Within HISS, oxygen vacancy with incorporated sulfur near the interface between amorphous Al<sub>2</sub>O<sub>3</sub> and the amorphous In<sub>3</sub>GaZn<sub>2</sub>O<sub>8</sub> beneath it (0.4 angstroms inside the Al<sub>2</sub>O<sub>3</sub> (amorphous) from interface 1) (remark: one site in one model; a metastable level in HSE06; the passivant doesn't stay bonded at the defect; its depth differs with its charge; the same calculation in HSE06 missed its lab check) is found to have a +4/+3 trap level above the valence band edge of amorphous In<sub>3</sub>GaZn<sub>2</sub>O<sub>8</sub> of 2.56 eV.

Within HISS, near-interface oxygen vacancy in a-HfO<sub>2</sub>/a-In<sub>3</sub>GaZn<sub>2</sub>O<sub>8</sub> (6.4 Å from interface 1 in a-In<sub>3</sub>GaZn<sub>2</sub>O<sub>8</sub>, coordinated by 1 Ga, 2 In and 1 Zn) (remark: one site in one model; one charge is only metastable; the glass itself may hold the carrier; a lower structure may be missing; the same calculation in HSE06 missed its lab check) is found to have a +2/0 trap level above the valence band edge of amorphous In<sub>3</sub>GaZn<sub>2</sub>O<sub>8</sub> of 3.53 eV.